PBE run on rhombohedral Zn2SnSiO6 (space group #146) finished: computed minimum direct band gap = 1.876 eV